When K3B12H12I (R-3m) is calculated with DFT-r2SCAN, the formation energy per atom is -0.50 eV/atom.
We ran DFT-r2SCAN on Cr3Si-type HgZr3 and found that its interband contribution to ε2 at 3 eV is 10 and its interband contribution to ε2 at 5 eV is 7.3.
When Rh6MgSiAs3 (P-6m2) is calculated with DFT-r2SCAN, the interband contribution to ε2 at 0.5 eV is 50, the interband contribution to ε2 at 0.75 eV is 34, the interband contribution to ε2 at 1 eV is 32, the interband contribution to ε2 at 1.25 eV is 28, the interband contribution to ε2 at 1.5 eV is 23 and the interband contribution to ε2 at 2 eV is 19.
We ran DFT-r2SCAN on PtHfGe (Pnma) and found that its volume-specific absorption cross-section σ_abs/V of a small sphere in H₂O (400–700 nm) is 11 μm²/μm³ and its volume-specific absorption cross-section σ_abs/V of a small sphere in H₂O (700–1350 nm) is 2.9 μm²/μm³.
When C9H10N3O9Sm (P-1) is calculated with DFT-HSE06 (remark: 4f levels left out), the calculated lowest direct bandgap is 4.31 eV.
When Ba3V4(PO4)6 (P21) is calculated with r2SCAN+U, the magnetic moment is 0.22 μ_B/atom.
We ran r2SCAN+rVV10 on GeSe2 (germanium diselenide) (Fdd2) and found that its splitting of the top two valence bands is 0.00 eV.
When AgCeRbSe3 (Cmcm) is calculated with r2SCAN + SOC, the spin splitting ΔEVB is 0.00 meV, the valence-band spin-splitting constant is 0.00 eV Å, the spin splitting ΔCB is 0.00 meV and the SOC-induced spin-splitting parameter α (conduction band) is 0.00 eV Å.
We ran r2SCAN+rVV10 on AuLaCaSe3 (Cmcm) and found that its Au–Se nearest-neighbor distance is 2.59 angstrom, its Ca–Se nearest-neighbor distance is 3.01 angstrom and its La–Se nearest-neighbor distance is 3.01 angstrom.
We ran DFT-r2SCAN on β-TiFeH (Pmma) and found that its log-log slope of magnetic moment versus volume is 3.06 and its bulk modulus B is 137 GPa.
We ran DFT-r2SCAN on Al5IrSc6 (Cmmm) and found that its formation energy per atom is -0.58 eV/atom.
When AgAu6Al (P4/mmm) is calculated with DFT-r2SCAN, the plasma energy is 7.52 eV, the rms Fermi velocity ⟨v_F²⟩^(1/2) is 11.2 ×10⁵ m/s, the ρλ is 10.0 ×10⁻¹⁶ Ω m², the plasma frequency along the direction where it is lowest is 7.51 eV, the maximum Drude plasma frequency is 7.54 eV and the resistivity scaling figure of merit ρλ for the best axis is 9.64 ×10⁻¹⁶ Ω m².
We ran r2SCAN + SOC on BaZrSeS2 (P4/mmm) and found that its VB split-off energy is 0.13 eV, its spin splitting ΔEVB is 0.00 meV, its valence-band spin-splitting constant is 0.00 eV Å, its split-off gap in the conduction band is 0.063 eV and its spin splitting ΔCB is 0.00 meV.
When Fe2NdSi2 (I4/mmm) is calculated with DFT-r2SCAN, the K0 is 121 GPa.
We ran r2SCAN+rVV10 on C30H36Cl4Mn2N6 (P-1) and found that its average Bader volume of N is 11.7 Å^3, its average Bader volume of H is 6.5 Å^3, its average Bader volume of Mn is 12.2 Å^3, its average Bader volume of C is 9.5 Å^3 and its average Bader volume of Cl is 36.8 Å^3.
We ran DFT-r2SCAN on CuLaC (C2/m) and found that its hyperbolic window width is 0.00 eV and its mean imaginary dielectric constant ε₂ due to interband transitions at wavelengths of 800 to 2500 nm is 25.
We ran r2SCAN+rVV10 on HgRbSbCl6 (P312) and found that its energy above the convex hull is 61 meV per atom, its cohesive energy (E_coh) is 2.61 eV/atom, its mass density is 3.57 g/cm³ and its DFT+SOC formation energy is -1.241 eV/atom.
We ran DFT-r2SCAN on BaZnOSe (Cmcm) and found that its splitting of the top two valence bands is 0.29 eV.
We ran DFT-r2SCAN on RbTa3O12Se2 (P-3m1) and found that its rubidium electric field gradient (Vzz) is 2.98 ×10²¹ V/m², its Rb-site field-gradient asymmetry parameter is 0.00, its magnitude of the Rb quadrupole coupling constant is 9.61 MHz, its highest ν_NQR(Rb) is 4.81 MHz, its selenium electric field gradient (Vzz) is -33.8 ×10²¹ V/m² and its Se-site field-gradient asymmetry parameter is 0.00.
We ran DFT-HSE06 on C8H5CuN7O2 (P-1) and found that its maximum absolute site-projected moment within Cu spheres is 0.73 Bohr magnetons.
We ran DFT-r2SCAN on Pt4Pd3W2 (C2/m) and found that its stiffness matrix element C44 is 151 GPa, its stiffness matrix element C55 is 100 GPa, its stiffness matrix element C66 is 162 GPa, its stiffness matrix element C15 is 30.6 GPa, its stiffness matrix element C25 is -3.5 GPa and its stiffness matrix element C35 is -35.3 GPa.
We ran r2SCAN+rVV10 on NaK3S2 (Ibam) and found that its K 3p orbital occupancy per atom is 6.0, its normalized first moment of the occupied K 3p projected density of states about the VBM is -13.23 eV, its S 3p orbital occupancy per atom is 5.4 and its normalized first moment of the occupied S 3p projected density of states about the VBM is -0.41 eV.
When KCu4Se3 (P4/mmm) is calculated with DFT-r2SCAN, the plasma energy is 2.26 eV, the rms Fermi velocity ⟨v_F²⟩^(1/2) is 3.18 ×10⁵ m/s, the ρλ is 32.2 ×10⁻¹⁶ Ω m², the plasma frequency along the direction where it is lowest is 1.26 eV, the maximum Drude plasma frequency is 2.62 eV and the resistivity scaling figure of merit ρλ for the best axis is 23.8 ×10⁻¹⁶ Ω m².
When CrAlLa2S6 (P21/c) is calculated with DFT-r2SCAN, the average Bader volume of La is 20.1 Å^3, the average Bader volume of Al is 4.8 Å^3, the average Bader volume of Cr is 9.9 Å^3 and the average Bader volume of S is 25.2 Å^3.
We ran r2SCAN+rVV10 on C20H22MnN12O4 (P-1) and found that its O–H nearest-neighbor distance is 0.98 angstrom, its C–H nearest-neighbor distance is 1.08 angstrom, its shortest N–N bond length is 1.31 angstrom, its C–N nearest-neighbor distance is 1.32 angstrom, its shortest C–C bond length is 1.36 angstrom and its Mn–O nearest-neighbor distance is 2.16 angstrom.
We ran r2SCAN+rVV10 on NH4Al(BH4)4 (ammonium aluminium borohydride) (Fddd) and found that its stiffness matrix element C11 is 17.4 GPa, its stiffness matrix element C12 is 7.5 GPa, its stiffness matrix element C13 is 9.9 GPa, its stiffness matrix element C22 is 12.7 GPa, its stiffness matrix element C23 is 13.9 GPa and its stiffness matrix element C33 is 23.5 GPa.
We ran r2SCAN + SOC on Mn2VGa (P4/mmm) and found that its spin part of the magnetisation is 0.85 T. Experiment gives Mn2VGa (L21, Fm-3m) a saturation moment per atom of 0.47 μB (at 4.2 or 5 K).
When K3Al2(AsO4)3 (Pna21) is calculated with r2SCAN shifted to the HSE06 gap, the RI (long-wavelength limit) is 1.55, the electronic dielectric constant is 2.40, the optical constant n at 589 nm is 1.56, the long-wavelength birefringence is 0.007, the birefringence value (Δn) at λ = 589 nm is 0.008 and the Abbe value is 59.
When Ba4P2O (Cmce) is calculated with r2SCAN+rVV10, the average net Bader charge per Ba atom is 1.33 e, the average net Bader charge per P atom is -1.93 e and the average net Bader charge per O atom is -1.47 e.
We ran r2SCAN+rVV10 on Hg2TlCsSe4 (I222) and found that its hole mass along the b-axis is 1.4 m_0, its mh* (∥ a) is 1.6 m_0 and its hole effective mass along [001] is 8.1 m_0.
We ran r2SCAN+U on Ti3CsF9 (C2/m) and found that its calculated electronic band gap is 0.00 eV.
When CuAu3In (Pmmn) is calculated with DFT-r2SCAN, the optical reflectivity R at 450 nm is 58 %, the optical reflectivity R at 550 nm is 60 %, the optical reflectivity R at 633 nm is 75 % and the optical reflectivity R at 650 nm is 77 %.